Computed values

| crystal | symmetry | system | method | remark | result |
|---|---|---|---|---|---|
| O vacancy plus added H and F near the interface between amorphous Al2O3 and the amorphous InGaZn4O7 beneath it | - | 0.2 Å into the amorphous Al2O3 from interface 1 | HSE06 | one site in one model; a nearby site is lower; a lower state of another sort isn't counted; not checked against measurements | binding energy (positive if bound) relative to a free H atom and a free F atom (charge +1 before and after) 5.86 eV |
| amorphous In-Ga-Zn-O (In:Ga:Zn = 1:1:4) | - | In atom (neighbours O at 2.10, 2.12, 2.14, 2.24, 2.46 and 2.50 Å; nearest metal Zn at 3.05 Å; 4.4 Å from the defect) at an O vacancy (charge +1; the missing O was bonded to 1 In and 2 Zn; nearest metals Zn at 1.6 Å, Zn at 1.7 Å, Zn at 2.7 Å, In at 3.0 Å and In at 3.1 Å) | HSE06 on r2SCAN geometries | not checked against measurements; a learned potential made the glass; it may ionize in a larger cell; this method's Ga and In couplings were 30 to 70% too small in two measured radicals; the isotropic part lacks core polarization; this form is never the stable one in HSE06 | isotropic ¹¹⁵In hyperfine coupling 39.8 MHz; principal ¹¹⁵In hyperfine value (smallest in size) 38.7 MHz; principal ¹¹⁵In hyperfine value (middle in size) 39.2 MHz; principal ¹¹⁵In hyperfine value (largest in size) 41.4 MHz |
| aluminium nitride (AlN) | - | Al self-interstitial, charge +2, spin 1/2, about C3v symmetry, nucleus: N with 4 Al at 1.88 to 1.90 Å, 4.72 Å from the atom with the most spin, mean of 3 alike | PBEsol on HSE06 geometries | this charge is never the stable one; rough, as it's sensitive to the k-mesh | isotropic ¹⁴N hyperfine coupling a 4.79 MHz; axial ¹⁴N hyperfine coupling b (A∥ = a + 2b) 0.15 MHz |
| Mo(110) (clean surface) | - | reaction [C5H4N]* + Mo(CO)6 → [C5H4N]Mo(CO)5* + CO at a full inhibitor layer of pyridine (bound by pyridine → C5H4N* + ½ H2; 4.6 per nm²), 1.54 nm² cell | optB88-vdW//r2SCAN+rVV10 | not checked against measurements; a higher saddle may lie on the way; from a constrained structure, not a true saddle | transition-state energy (relative to the separated reactants) 3.16 eV; activation barrier (from the adsorbed state) 3.73 eV |
| Si(100)-(2×1) with OH-Si-Si-H dimers, all oriented the same way along the row | - | reaction O-H* + O-Hf(NEtMe)3* → (O)2Hf(NEtMe)2* + HNEtMe (later ligand exchange; following O-H* + Hf(NEtMe)4 → O-Hf(NEtMe)3* + HNEtMe; the grafted Hf is bonded to one O of the surface), 1.18 nm² cell | RPBE//r2SCAN+rVV10 | not checked against measurements; may be largely strain | reaction energy (to the separated products) -0.86 eV; reaction energy (to the adsorbed products, before desorption) -0.73 eV; desorption energy of the gaseous product -0.14 eV |
| monoclinic hafnium(IV) oxide | P21/c, monoclinic | vacancy–In complex (v_{O}–In_{Hf}), charge 0, spin 1/2, on the O site with 3 Hf at a mean 2.08 Å, about C1 symmetry, nucleus: In with 5 O at 2.12 to 2.32 Å, part of the defect and with the most spin | r2SCAN on HSE06 geometries | this charge is never the stable one | quadrupole coupling eQVzz/h of ¹¹⁵In -125 MHz; net spin on the atom (in its Voronoi cell) 0.323 electrons |
| (Zn, Si)-codoped w-AlN with Zn on 12.5% and Si on 12.5% of cation sites | - | stress-free, one quasi-random Al36Zn6Si6N48 cell, lowest unconstrained path found for polarization reversal in 48 formula units | HSE06 on r2SCAN+rVV10 geometries | - | calculated band gap (at the transition state) 3.81 eV |
| surface V_Rh on RhSi(010) (MnP prototype, Rh/Si termination) | - | ideal cut | PBEsol + transition-state theory with r2SCAN vibrations | the same calculation in r2SCAN missed its lab check on pure metals' adatoms; a lower path may exist | log10 of the defect's own diffusion coefficient in cm²/s at 300 °C (across [100]) -25.2; log10 of the surface mass-transport diffusivity δD in cm³/s at 100 °C (across [100], stoichiometric crystal) -57.3; log10 of the surface mass-transport diffusivity δD in cm³/s at 300 °C (across [100], stoichiometric crystal) -39.9; log10 of the surface mass-transport diffusivity δD in cm³/s at 400 °C (across [100], stoichiometric crystal) -35.1 |
| amorphous In-Ga-Zn-O (In:Ga:Zn = 2:2:1) | - | Ga atom (bonded to 5 O at 1.90 to 2.06 Å), defect-free, quenched sample 3 | r2SCAN with semicore states | such values missed their lab check; a learned potential made the glass | quadrupole coupling C_Q of ⁷¹Ga -11.4 MHz |
| the gas-phase dissociative electron attachment e⁻ + CF3CF=CHF → CF3CFCH + F⁻ | - | parent molecule: (Z)-1,2,3,3,3-pentafluoropropene | B2GP-PLYP-D3(BJ)//ωB97X-D3(BJ) | not checked against measurements | thermochemical threshold energy at 0 K 1.82 eV |
| Zn at the Σ13 (31-40)[0001] symmetric tilt grain boundary in hcp Ru | - | one solute atom per 0.83 nm² | r²SCAN | only its sign was checked against measurements; the host has moments that may be an artifact | Rice-Wang change in the work of separation per solute atom (negative if embrittling) (solute at its most stable site on either fracture surface) -1.18 eV; change in the work of separation per area (solute at its most stable site on either fracture surface) -0.23 J/m² |
| 4H-carborundum | - | Ba replacing Si, on the 2a site with 4 C neighbours at a mean 1.88 Å | HSE06 | - | distance from the Ba atom to its nearest neighbour, C (charge -1) 2.39 Å; displacement of the Ba atom from the lattice site (charge -1) 0.15 Å; distance from the Ba atom to its nearest neighbour, C (charge -2) 2.41 Å; displacement of the Ba atom from the lattice site (charge -2) 0.08 Å |
| atomic F overlayer on the Al-terminated γ-TiAl(110) surface | - | 1.37 nm² cell | rev-vdW-DF2 | - | work function (0.7 per nm²) 4.32 eV; mean Bader charge per adsorbate (0.7 per nm²) -1.00 e; work function (11.0 per nm²) 4.60 eV; mean Bader charge per adsorbate (11.0 per nm²) -0.92 e |
| amorphous In-Ga-O with In:Ga = 1:1 | - | O atom (bonded to 1 In and 2 Ga; 3.47 Å from the defect) at interstitial H (charge +1; as a hydroxyl; nearest metals Ga at 2.5 Å, Ga at 2.6 Å, In at 2.7 Å, In at 3.0 Å and In at 3.0 Å) | r²SCAN | not checked against measurements; a learned potential made the glass; without the cell's charged background, about 0.2 eV higher per unit of positive charge; with the core hole its sign may differ | initial-state O 1s binding-energy shift (relative to its element's mean in the defect-free film) 0.51 eV; initial-state O 1s binding-energy shift (relative to the same atom without the defect) 0.09 eV |
| bare Co(0001) slab | - | Cl atom (bonded to 3 Co of the surface; one of 2 alike) of reacted BCl3 (split into BCl (on Co) and 2 × Cl (on Co)), coverage 1.19 per nm² | PBEsol ΔSCF on r2SCAN+rVV10 geometries | not checked against measurements; other products may be lower | core-level Cl 2p3/2 binding-energy shift (relative to Cl bonded to B in gaseous BCl3, after adding the adsorbate-free surface's work function) -3.07 eV |
| the aqueous equilibrium [MnO2(OH)2] ⇌ [MnO3(OH)]⁻ + H⁺ | - | - | ωB97M-V/C-PCM//B3LYP-D4 with no outer waters and a literature proton hydration energy | the same calculation in ωB97M-V/SMD missed its lab check | pKa at 25 °C -1.5 |